Computed values

rev-vdW-DF2 gives Al(dmap)Cl adsorbed on Al-terminated θ-CuAl2(001) (dmap: 1-dimethylamino-2-propoxide) a shortest bond from adsorbate Al to surface Al of 2.58 Å, a shortest bond from adsorbate O to surface Al of 1.90 Å, a longest C-C bond length within the adsorbate of 1.53 Å, a Al-O bond length within the adsorbate of 1.87 Å, a C-O bond length within the adsorbate of 1.45 Å and a Al-N bond length within the adsorbate of 2.10 Å.